Calculated properties

silicon dangling bond back-bonded to three nitrogen atoms near the interface of Si3N4 on polar GaN faces, 1.0 Å into the amorphous Si3N4 from interface 2, the N face, (000-1), of GaN against Si3N4, total charge 0, reaction: Si-H + H2O → Si-OH + H2 | r2SCAN+rVV10 (remark: one path at one site in one model; not checked against measurements) | forward reaction barrier: 1.82 eV | backward barrier: 1.49 eV | reaction energy (negative = exothermic): 0.33 eV
O vacancy near the interface of a Hf0.5Zr0.5O2 and SiO2 bilayer on Si(001), Hf0.5Zr0.5O2 outermost, 0.1 Å into the amorphous Hf0.5Zr0.5O2 from interface 2, the first interface of SiO2 with Hf0.5Zr0.5O2, total charge 0, reaction: the O vacancy + H2 → 2 H on its cations | RPBE (remark: one path at one site in one model; not checked against measurements) | forward reaction barrier: 0.14 eV | backward barrier: 1.51 eV | reaction energy (negative = exothermic): -1.36 eV
regular Zn-O bond near the a-SiO2/a-InGaZnO4 interface, 0.6 Å into the amorphous SiO2 from interface 1, total charge 0, reaction: Zn-O + H2 → Zn-H + H-O | HSE06 (remark: one path at one site in one model; the bonds that change differ from those named; not checked against measurements) | forward reaction barrier: 2.44 eV | backward barrier: 0.38 eV | reaction energy (negative = exothermic): 2.06 eV
trivalent Si center back-bonded to two Si atoms and one O atom near the interface of Si(001)/SiO2/HfO2, 0.5 Å into the Si from interface 4, the lower (001) face of Si against SiO2, total charge +1, reaction: Si-H + H on an anion → bare Si + H2 | HSE06 (remark: one path at one site in one model; the reactants have a lower arrangement; this method missed its lab check) | forward reaction barrier: 0.90 eV | reaction energy (negative = exothermic): 0.32 eV
near-interface N dangling bond in Al2O3/Al0.25Ga0.75N(0001) with two N-Ga back bonds and one N-Al back bond, 1.1 Å into the Al0.25Ga0.75N from interface 2, the N face, (000-1), of Al0.25Ga0.75N against Al2O3, total charge +1, reaction: among the atoms of N-H + H on an anion, a step that breaks N-H and O-H and forms N-H and O-H | HSE06 (remark: one path at one site in one model; a more direct path may be much lower; more than one step, with one saddle converged; not checked against measurements) | forward reaction barrier: 0.79 eV | backward barrier: 0.79 eV
SiO2 on Si0.75Ge0.25(001) strained to Si, Si dangling bond (backed by two Si and one Ge, a model of the Pb1 centre) near the interface, 1.0 Å into the Si0.75Ge0.25 from interface 1, total charge 0, reaction: Si• + HF → Si-F + H | r²SCAN (remark: one path at one site in one model; a route with other bond changes is lower; an end point may not be fully relaxed; more than one step, with one saddle converged; the path dips below its start; not checked against measurements) | forward reaction barrier: 1.78 eV
•C≡Si3 defect near the interface of SiO2 on polar-face 4H-SiC in model 4, 0.8 Å into the 4H-SiC from interface 2, the C face, (000-1), of 4H-SiC against SiO2, total charge 0, reaction: C• + H2 → C-H + H | RPBE (remark: one path at one site in one model; the same calculation in HSE06 missed its lab check) | forward reaction barrier: 0.09 eV
Al dangling bond (backed by three N) near the interface of Si3N4 on the polar faces of Al0.25Ga0.75N, 0.7 Å into the Al0.25Ga0.75N from interface 1, the metal face, (0001), of Al0.25Ga0.75N against Si3N4, total charge 0, reaction: Al-H + H′2 → Al-H′ + HH′ | r²SCAN (remark: one path at one site in one model; more than one step, with one saddle converged; not checked against measurements) | forward reaction barrier: 0.95 eV | backward barrier: 0.95 eV